Task: estimate the DFT (PBEsol) result for a neutral arsenic monovacancy (V_As) in La2AsTe (R-3m) (28-atom cell, from the pure elements).
Answer: formation enthalpy 4.0 eV

Task: estimate the DFT (PBEsol) result for the (10-10) surface of In3NiCa3Ge2 (P-62m) (18.9 Å film).
Answer: work function 3.3 eV

Task: estimate the DFT (PBEsol) result for HfSn7B4N4 (Cm).
Answer: density of states N(E) averaged over approximately EF ± 0.4 eV 0.269 states/eV per atom

Q: What does DFT (PBEsol) give for ordered PbSe0.375S0.625 (P2/m)?
A: The strong-absorption onset (α = 10 μm⁻¹) is 1.255 eV, the reflectance at 589 nm is 53.02 %, the index of refraction at 589 nm is 5.653, the k (589 nm) is 1.967, the index of refraction at 193 nm is 1.014 and the k (193 nm) is 1.485.

Q: What does HSE06 hybrid DFT give for TiInTlF6 (Cm)?
A: The calculated largest gap near EF is 3.543 eV and the calculated E_LUMO − E_HOMO is 3.543 eV.

Task: estimate the r2SCAN meta-GGA result for a beryllium dopant on a cobalt site (Be_Co) in CsCl-type FeCo (1 in 16).
Answer: density of states N(E) averaged over approximately EF ± 0.4 eV 0.493 states/eV per atom, degree of spin polarisation around EF -46.41 %, M_tot per cell 74.62 μ_B and largest single-site spin moment (m_max) 3.026 μ_B

Q: What does HISS+SOC give for the (001) surface of HgPb2F6 (Immm) (12.2 Å film) (remark: doubtful: it includes the strain energy of another functional's geometry)?
A: The specific surface energy is 0.2 J/m2.

Q: What does v2-sregTM give for a mercury dopant on a magnesium site (Hg_Mg) in Pd9WMg2 (P4/mmm) (1 in 8)?
A: The density of states N(E) averaged over approximately EF ± 0.4 eV is 0.661 states/eV per atom.

Q: What does HSE06 hybrid DFT give for a neutral platinum monovacancy (V_Pt) in AgPt2Mo9 (P2/m) (24-atom cell, from the pure elements) (remark: doubtful: it includes the strain energy of another functional's geometry)?
A: The formation enthalpy is 4.4 eV.

Q: What does DFT-LDA give for Al5RhY (P4/mmm) (remark: doubtful)?
A: The density of states N(E) averaged over approximately EF ± 0.4 eV is 0.252 states/eV per atom.

Q: What does MGGAC give for the (110) surface of Ni4Ru (I4/m) (11.9 Å film)?
A: The work function is 4.8 eV.

Task: estimate the HSE06 hybrid DFT result for the (100) surface of BiCoLa3 (I4/mcm) (11.2 Å film).
Answer: density of states N(E) averaged over approximately EF ± 0.2 eV 0.594 states/eV per atom

Q: What does BEEF-vdW give for the (010) surface of AlY2 (Pnma) (10.1 Å film)?
A: The calculated band-gap energy is 0.0 eV.

Q: What does r2SCAN meta-GGA give for a nitrogen dopant on an oxygen site (N_O) in IrRb2O2F4 (C2/m) (1 in 8)?
A: The lattice parameter a is 10.21 Å, the b-axis length is 6.049 Å, the c is 4.792 Å, the avg. dopant–NN distance is 1.699 Å and the change in cell volume per atom is 0.323 %.

Task: estimate the DFT (PBEsol) result for the (110) surface of ordered W0.5Mo0.5Si (P4mm) (13.4 Å film).
Answer: density of states N(E) averaged over approximately EF ± 0.2 eV 0.450 states/eV per atom

Q: What does r2SCAN+D4 give for a neutral silver monovacancy (V_Ag) (next to 7 Ag and 5 Al) in Al3Ag4 (Immm) (35-atom cell, Ag-rich) (remark: doubtful: it includes the strain energy of another functional's geometry)?
A: The formation enthalpy is 0.9 eV.

Q: What does MACE-MPA-0 (machine-learned potential) give for neutral antisite niobium on the aluminum sublattice (Nb_Al) (next to 2 Al, 4 Cu, 3 Nb and 3 Ta) in Al2Cu2NbTa (Amm2) (36-atom cell, from the pure elements)?
A: The formation enthalpy is 1.4 eV.

Q: What does TASK give for an antimony dopant on a zinc site (Sb_Zn) (site 2 of 2) in zinc silicate-I (1 in 12) (remark: doubtful: differences from other cells or methods may come from unequal k-meshes, smearings or other settings)?
A: The largest single-site spin moment (m_max) is 0.341 μ_B.

Task: estimate the r2SCAN meta-GGA result for the (11-20) surface of Y5N (R-3m) (3.5 Å film).
Answer: ⟨dNN⟩ 2.788 Å, film thickness t from the outermost nuclear positions 2.045 Å and minimum interatomic distance 2.200 Å

Task: estimate the HSE06+D3(BJ) result for neutral antisite tellurium on the antimony sublattice (Te_Sb) (site 4 of 5) in BiSb5Se2Te7 (P3m1) (45-atom cell, from the pure elements) (remark: doubtful: it includes the strain energy of another functional's geometry).
Answer: formation enthalpy 1.3 eV

Q: What does r2SCAN meta-GGA give for Sc3Ir2Sn (P4/mmm)?
A: The lattice parameter a is 3.134 Å and the c is 11.49 Å.

Q: What does OFR2 give for a cadmium dopant on an iridium site (Cd_Ir) in rutile-type iridium oxide (1 in 8) (remark: doubtful: it includes the strain energy of another functional's geometry)?
A: The substitutional energy is 0.9 eV.

Task: estimate the r2SCAN+SOC result for CaC6 (P6_3/mmc).
Answer: density of states N(E) averaged over approximately EF ± 0.4 eV 0.186 states/eV per atom

Q: What does mBEEF give for BiLa14Mg (P4/mmm)?
A: The density of states N(E) averaged over approximately EF ± 0.4 eV is 1.399 states/eV per atom.

Task: estimate the SevenNet-l3i5 (machine-learned potential) result for Sn2Se3 (tin sesquiselenide) (Pnma).
Answer: shear modulus (VRH average) 5.69 GPa, Hill Young's modulus EH 14.70 GPa, Poisson's ratio from the Hill-averaged bulk and shear moduli 0.291, longitudinal sound speed in the polycrystalline material 1.913 km/s, aggregate shear-wave velocity VS 1.038 km/s and Debye temperature (elastic) 111.2 K

Task: estimate the HSE06 hybrid DFT result for the (010) surface of Ga2InN2As (Imm2) (5.4 Å film).
Answer: density of states N(E) averaged over approximately EF ± 0.2 eV 0.174 states/eV per atom

Q: What does HSE06 hybrid DFT give for the (100) surface of CaPdAlSi2 (I-4m2) (8.1 Å film) (remark: doubtful: it includes the strain energy of another functional's geometry)?
A: The specific surface energy is 1.2 J/m2.

Q: What does DFT (PBEsol) give for the (001) surface of IrNbB3 (Cmcm) (6.3 Å film)?
A: The density of states N(E) averaged over approximately EF ± 0.2 eV is 0.441 states/eV per atom.

Task: estimate the SG4 result for Rh3Ru (P6_3/mmc).
Answer: density of states N(E) averaged over approximately EF ± 0.2 eV 1.366 states/eV per atom

Q: What does DFT (PBEsol) give for the (11-20) surface of Ni2Co2Fe3 (R3m) (3.7 Å film)?
A: The net magnetization is 1.9 μ_B/atom.

Task: estimate the r2SCAN+SOC result for neutral antisite tellurium on the indium sublattice (Te_In) (site 1 of 2) in In3YLa2Te6 (C2/m) (36-atom cell, from the pure elements) (remark: doubtful: it includes the strain energy of another functional's geometry).
Answer: formation enthalpy 1.1 eV

Q: What does rVV10 give for Cu2RhTi (I4/mmm)?
A: The density of states N(E) averaged over approximately EF ± 0.2 eV is 0.418 states/eV per atom and the Fermi velocity averaged over the Fermi surface is 3.847 10⁵ m/s.